Computed values

## alumotantite (aluminum orthotantalate), Tm substitutional on Ta (Tm<sub>Ta</sub>)
r2SCAN with HSE06 band edges results
remark: further charges may be stable
unpaired electrons outside 4f shells (charge -1): 1
unpaired electrons outside 4f shells (charge -2): 0.00

## Ce3B2N4 (Immm), (001) surface, ending in Ce over 2 N
DFT (r2SCAN) results
work function: 2.19 eV

## wurtzite gallium mononitride, defect pair of an O substitutional on N and the N self-interstitial (O<sub>N</sub>–N<sub>i</sub>)
hybrid DFT (HSE06) results
binding energy (positive if they attract) (Fermi level at mid-gap): 0.00 eV
binding energy (positive if they attract) (between neutral defects): 1.99 eV

## Sb2TeSe2 (R3m), interstitial Sb, in the growth that favours it most
r2SCAN+rVV10 with HSE06 band edges results
remark: further charges may be stable
formation energy with Fermi level in mid gap: 1.44 eV

## double perovskite Ca<sub>2</sub>FeSbO<sub>6</sub> (10-1), top layer 2 O, then O, from the bulk band edges
hybrid DFT (HSE06) results
electron affinity: 3.37 eV

## carborundum (SiC) (P6<sub>3</sub>mc), migration of the O<sub>C</sub>–V<sub>C</sub> pair, 4H, q=+2
DFT (r2SCAN) results
migration barrier (within the (0 0 1) plane): 4.14 eV
top of the highest hop in which the guest moves: 2.38 eV
upper bound on the migration barrier (in all three dimensions): 5.08 eV

## Sr2NiWO6 (I4/m), (001) surface, ending in half a plane of Sr2O2 over NiWO4, from the bulk band edges
r2SCAN+U results
ionization potential: 3.98 eV

## YHf2Sn (Cmcm), (010) surface, ending in Y over Sn
DFT (r2SCAN) results
work function: 2.75 eV

## calcium digermanide (CaGe<sub>2</sub>) (P6<sub>3</sub>mc), (10-10) slab, top layer half a layer of Ge, then CaGe
DFT (r2SCAN) results
surface energy: 0.77 J/m²

## monoclinic HfO2 (P21/c), Mg on Hf's site next to Ti on Hf's site
hybrid DFT (HSE06) results
remark: Mg_Hf–Ti_Hf(-4) may not be converged
binding energy (positive if they attract) (Fermi level at the conduction band's bottom): -0.69 eV

## α-tin(II) oxide (P4/nmm), O monovacancy (V<sub>O</sub>)
hybrid DFT (HSE06) results
metastable transition level above valence band (+2/+1): 0.35 eV
metastable transition level below conduction band (+2/+1): 0.26 eV
metastable transition level above valence band (+1/0): 0.20 eV
metastable transition level below conduction band (+1/0): 0.41 eV

## ordered Mg<sub>0.5</sub>Zn<sub>0.5</sub>S (010) (Pna2<sub>1</sub>), top layer MgZnS<sub>2</sub>, then MgZnS<sub>2</sub>, pattern: 1 of 2 that end so
DFT (r2SCAN) results
surface energy: 0.56 J/m²